Simulation summary

HSE predicts that a regular Si-Si bond with added H and OH near the interface of SiO2 on Si(001) (0.2 Å into the amorphous SiO2 from interface 2) (remark: one site in one model; shallow levels aren't counted; a lower structure may be missing; its depth differs with its charge) has a most stable charge state over the full Si bandgap of 0.00 e.